With r2SCAN+rVV10, we obtain for AgBi2Te4 (Cm) a volume of 32 Å^3/atom. Calculations on Ti5Si2C3 MAX phase with r²SCAN yield a ΔEf of -0.9 eV atom⁻¹. With r²SCAN, we obtain for Co2Ni4B (P2/c) (remark: the magnetic order is undecided) a net magnetization of 0.7 Bohr magnetons per atom. With r2SCAN+U, we obtain for CuSnO3 (Ibca) a B0 of 173 GPa. With r²SCAN, we obtain for Co3GaGe2 (P6/mmm) a B0 of 146 GPa. With r2SCAN+rVV10, we obtain for PdGaS3 (Pnnm) a calculated direct band gap of 1.51 eV. With r²SCAN, we obtain for Cs5KCd2O4(NO3)2 (P-1) a B0 of 23 GPa. With r²SCAN, we obtain for a Mo3Mn(104) slab (P4/nmm) a WF of 4.6 eV. With r²SCAN, we obtain for Mg2NbN3 (I4/m) a B0 of 108 GPa. Calculations on CsCuHfS3 (Cmcm) (reaction: release_S) with the RPA on a reaction (on r2SCAN's orbitals, with some energies from r2SCAN) (remark: with the correction of another form of a product) yield a RPA reaction energy for release of solid S of 1.83 eV per S atom. Calculations on Mn3MoN4 (P63/mmc) with r²SCAN yield a net magnetization of 0.0 Bohr magnetons per atom. Calculations on NiIn2O4 (Imma) with r2SCAN+U yield a shear modulus of 53 GPa and a Young's modulus E of 144 GPa. Calculations on MnRu (P-6m2) with r²SCAN yield a net magnetization of 0.0 Bohr magnetons per atom. Calculations on Co4ZnGa3 (Im-3m) with r²SCAN yield a shear modulus of 96 GPa and a Young's modulus E of 241 GPa. Calculations on CuHfO3 (P-1) with r²SCAN yield a ΔEf of -2.5 eV atom⁻¹. With r2SCAN+U+rVV10, we obtain for BaCuO2 (C2) a volume of 18 Å^3/atom. With r2SCAN+rVV10, we obtain for Cs3Sb2Br9 (P-3m1) a ΔEf of -1.3 eV atom⁻¹. Calculations on a V6Sn2C(21-30) slab (P-3m1) with GGA-PBEsol yield an E_surf of 1.9 J/m². With r2SCAN+DMFT at 600 K with a fixed double counting, paramagnetic, we obtain for D019 Mn3Sn (double counting: fixed, kelvin: 600) a DMFT-calculated electronic gap of the paramagnet of 0.0 eV, a maximum persistent local magnetic moment along one axis in the paramagnetic state (DMFT) of 3.30 μ_B and a max. local √⟨m_z²⟩ (DMFT) of 3.54 μ_B. As measured, Mn3Sn (P63/mmc) has a band gap of 0 eV (a metal, no gap). Calculations on Y2Ni2S5 (R32) with r2SCAN+rVV10 (remark: the magnetic order is undecided) yield a maximum on-site magnetic moment of 1.44 μ_B, a net magnetization of 0.03 T and an absolute DOS spin polarization at EF of 45 %. With r²SCAN, we obtain for SrScRhS4 (R3m) a density ρ of 4.09 g/cm³, a ΔE vs. competing phases of 200 meV per atom and a cohesive energy of 4.83 eV atom⁻¹. Calculations on HfTiCrMn3 (R-3m) (u: 5.6, double counting: fixed, bands: pbesol, kelvin: 600) with PBEsol+DMFT at 600 K with U = 5.6 eV and a fixed double counting yield a percentage of magnetic-ion-derived states at the poorer edge of the DMFT gap Eg, reported as 0 if Eg is zero or set by a wide band of 0.00 %. With a test of r2SCAN+U's magnetic order (no splitting calculated), we obtain for V5O8 (Cc) (remark: not an altermagnet) a HSE06-calculated average altermagnetic (AM) splitting of opposite-spin bands of 0.000 eV. With r²SCAN, we obtain for Ni8Sn (I4/mmm) a volume of 11 Å^3/atom.